DFT (r2SCAN) run on Pd2Cu2Au7 (space group Immm) finished: Drude plasma energy ħΩ_p = 6.10 eV, root-mean-square Fermi velocity = 9.08 ×10⁵ m/s, figure of merit ρ0λ = 12.4 ×10⁻¹⁶ Ω m², minimum plasma energy ħω_p = 5.36 eV, ħω_p (max) = 6.59 eV, figure of merit ρλ along the optimal transport axis = 10.9 ×10⁻¹⁶ Ω m²
DFT (r2SCAN) run on MgPd8Pt2 (space group C2/m) finished: Drude plasma energy ħΩ_p = 4.04 eV, root-mean-square Fermi velocity = 2.67 ×10⁵ m/s, figure of merit ρ0λ = 10.2 ×10⁻¹⁶ Ω m², minimum plasma energy ħω_p = 3.73 eV, ħω_p (max) = 4.31 eV, figure of merit ρλ along the optimal transport axis = 8.90 ×10⁻¹⁶ Ω m²